First-principles data

Formula; Functional; Result; experimental value
19H-silicon carbide; WC; calculated band gap Eg 1.9 eV; SiC (α, P63mc): band gap 3.03 eV (0 K)
L12 Pt₃Sn; GGA-PBE; "c44 67.67 GPa; polarization-averaged intraband plasma energy 2.230 eV; direction-averaged ρλ 32.27 10⁻¹⁶ Ω m²; Poisson's ratio νH in the Hill approximation 0.363; isotropic aggregate VP 3.997 km s⁻¹; transverse acoustic velocity vT in polycrystalline form 1.851 km s⁻¹"; -